Calculated properties

Ba₃PbBi₄O₁₂ [R-3] was studied in DFT-r2SCAN (remark: with spin-orbit coupling), where its decomposition energy ΔEd (compound minus competing phases) equals 42 meV atom⁻¹.

LiBiSe₂ [Fd-3m] was studied in G0W0@r²SCAN (with r²SCAN's spin-orbit coupling added), where its calculated minimum direct band gap (G0W0+SOC) equals 1.81 eV and its calculated ΔEg (direct minus fundamental, SOC-corrected G0W0) equals 0.27 eV.

a KBiTeO₆(0001) slab [P312] was studied in DFT-r2SCAN, where its ionisation energy equals 5.9 eV.

MnIr₂ [Cmcm] was studied in DFT-r2SCAN, where its shear modulus G equals 117 GPa and its Young's modulus equals 303 GPa.

Within DFT-r2SCAN, La3DyNi4 [P3m1] is found to have a formation energy per atom of -0.3 eV/atom.

Within DFT-PBEsol, a MgHfAs₂(10-14) slab [R-3m] is found to have a work function φ of 4.5 eV.

Rb₁₃Ag₂P₅ [P-3m1] was studied in r²SCAN+rVV10, where its volume equals 34 A^3/atom.

a Li₅TiP₃(010) slab [Imm2] was studied in DFT-r2SCAN, where its surface energy γ equals 0.5 J m-2.

ThN2 [C2/c] was studied in DFT-r2SCAN, where its volumetric mass density equals 10.05 g/cm³, its decomposition energy ΔEd (compound minus competing phases) equals 146 meV atom⁻¹ and its cohesive energy per atom equals 6.46 eV/atom.

Within DFT-r2SCAN, a ThAuH(131) slab [Cmcm] is found to have a surface energy γ of 1.2 J m-2.

Lu₇GeNb₇WO₃₂ [P1] was studied in r²SCANh, where its net spin moment equals 0.0 μB/atom.

OsAsP [Pbca] was studied in DFT-r2SCAN, where its formation energy per atom equals -0.3 eV/atom.

Within DFT-HSE06, BeB₂O₄ [R-3] is found to have a calculated energy gap of 9.6 eV.

Ac₂CoSi [R3m] was studied in optB86b-vdW, where its volume equals 29 A^3/atom.

Within DFT-r2SCAN, Zn₂Ta₂Mo₃N₈ [Cmcm] is found to have a formation energy per atom of -0.7 eV/atom.

Within r²SCAN+rVV10, GaAsO₃ [P6₃22] is found to have a compression modulus of 53 GPa.

Within DFT-HSE06, Y₂O₂Te [I4/mmm] is found to have a formation energy per atom of -3.1 eV/atom.

Within r²SCAN+rVV10, a CsHfReN₄(10-10) slab [P6₃] is found to have a surface energy γ of 1.2 J m-2.

Within HSEsol, CaO [P6₃/mmc] is found to have a calculated minimum vertical gap between the valence and conduction bands of 4.55 eV, a volumetric mass density of 2.92 g/cm³ and a decomposition energy ΔEd (compound minus competing phases) of 99 meV atom⁻¹. As measured, CaO (Fm-3m) has a density of 3.37 g/cm³ (298 K). As measured, CaO (NaCl type, Fm-3m) has a smallest direct gap of 6.88 eV (single crystal, 2 K, direct gap at X point).

The (100) surface of NaSr3SiS3 [Pban] was studied in DFT-r2SCAN, where its surface energy γ equals 0.5 J m-2.

LiPt [P-6m2] was studied in DFT-PBEsol, where its net spin moment equals 0.0 μB/atom.

a W₃Te₄Se₂(001) slab [C2/c] was studied in r²SCAN+rVV10, where its surface energy γ equals 0.2 J m-2.

Within r²SCAN+rVV10, W2As4S7 [R3] is found to have a net spin moment of 0.0 μB/atom.

Within r²SCAN+rVV10, MoHg8P15 [Cm] is found to have a compression modulus of 31 GPa.